hybrid DFT (HSE06) gives N on O's site next to interstitial Cu in monoclinic HfO2 (P21/c) (charge -1, spin 1/2, on the O site with 4 Hf at a mean 2.20 Å, about C1 symmetry, nucleus: Hf with 7 O at 2.03 to 2.29 Å, 4.3 Å from the atom with the most spin) (remark: hardly checked against measurements for such a metal; this charge is never the stable one; the orbital term is left out, and may be large; the isotropic part lacks core polarization) an A$_{iso}$(¹⁷⁷Hf) of 39.0 MHz and a ¹⁷⁷Hf anisotropic hyperfine parameter b (A∥ = a + 2b) of 1.22 MHz.